Within PBEsol on HSE06 geometries, interstitial C (charge +2; 5.2 Å into the amorphous SiO2 from the interface; nearest its centre are C at 0.0 Å, O at 1.1 Å and Si at 2.0 Å) in a stack of SiO2 on (1-100)-oriented SiC (4H polytype) (remark: atoms' shifts narrowly missed their lab check; one small model of the interface; atoms move off their sites) is found to have a defect-induced O 1s BE shift in the initial-state approximation (one atom, 1.1 Å from the defect center) of 5.52 eV, a defect-induced Si 2p BE shift in the initial-state approximation (one atom, 2.0 Å from the defect center) of 1.84 eV, a defect-induced O 1s BE shift in the initial-state approximation (one atom, 2.7 Å from the defect center) of 1.98 eV, an initial-state O 1s core-level shift (CLS) in binding energy due to the defect for a single atom at 2.8 Å from its centre (lower in value of 2 inequivalent sites there) of 1.65 eV, a defect-induced chemical shift of the oxygen 1s binding energy (initial state, one atom, higher-valued of 2 environments at 2.8 Å from the defect centre) of 1.79 eV and a defect-induced O 1s BE shift in the initial-state approximation (one atom, 3.1 Å from the defect center) of 1.45 eV.

Within PBEsol on HSE06 geometries, interstitial H (charge +1; 3.3 Å into the amorphous HfO2 from the interface; nearest its centre are H at 0.0 Å, O at 1.0 Å and O at 2.2 Å) in a stack of a-HfO2 on a-InGaZnO4 (remark: atoms' shifts narrowly missed their lab check; one small model of the interface) is found to have a defect-induced O 1s BE shift in the initial-state approximation (one atom, 1.0 Å from the defect center) of 1.35 eV, a defect-induced O 1s BE shift in the initial-state approximation (one atom, 2.2 Å from the defect center) of 0.25 eV, a defect-induced O 1s BE shift in the initial-state approximation (one atom, 2.5 Å from the defect center) of 0.17 eV, a defect-induced O 1s BE shift in the initial-state approximation (one atom, 2.6 Å from the defect center) of 0.15 eV, a defect-induced O 1s core-level binding energy shift (initial-state approximation, mean of 2 atoms at 2.7 Å from the defect centre) of 0.17 eV and a defect-induced Hf 4f core-level binding energy shift (initial-state approximation, mean of 2 atoms at 2.8 Å from the defect centre) of 0.27 eV.